the reaction Rh(EtCp)(cod)* → Rh(EtCp)* + cod* on Rh(111) precovered with 7.6 O per nm², 1.57 nm² cell, cod: 1,5-cyclooctadiene
functional: r2SCAN+rVV10//rev-vdW-DF2
remark: the same calculation in rev-vdW-DF2 missed its lab check on clean surfaces' barriers; the layer has a lower arrangement that the search missed; the search may have missed a lower arrangement of the layer; the path may rise further; only an estimate, as no saddle converged; the slab's lower magnetic state isn't used
apparent activation energy relative to the gas-phase reactant: -0.22 eV

transfer of one hydrogen atom from N2H4* to the surface, leaving NH2NH*, on Mo(110) initially covered with 2.3 EtCp groups/nm², slab cell with a surface area of 1.75 nm²
functional: optB88-vdW//rev-vdW-DF2
remark: the same calculation in rev-vdW-DF2 missed its lab check on clean surfaces' barriers; any barrier to entering the layer is left out
apparent activation energy relative to the gas-phase reactant: -0.44 eV

the reaction HCOOH* → COOH* + H* on Ru(10-15) precovered with 1.2 chd per nm², 1.69 nm² cell, chd: 1,3-cyclohexadiene
functional: r2SCAN+rVV10//rev-vdW-DF2
remark: the same calculation in rev-vdW-DF2 missed its lab check on clean surfaces' barriers; any barrier to entering the layer is left out; the saddle is mainly another motion than the bond's breaking
apparent activation energy relative to the gas-phase reactant: -1.16 eV

reaction Ir(EtCp)(chd)* → Ir(chd)* + (EtCp)* on Ir(211) precovered with 1.6 (EtCp) per nm², 1.82 nm² cell, chd: 1,3-cyclohexadiene
functional: rev-vdW-DF2
remark: this method missed its lab check on clean surfaces' barriers; the barrier may be far too high, as the path may not begin at the reactant's lowest pose
apparent activation energy relative to the gas-phase reactant: -2.22 eV